First-principles data

Compound	Symmetry	Theory	Compression modulus [GPa]
V4WSn	Cmmm	PET-MAD-S 1.6 (machine-learned potential)	192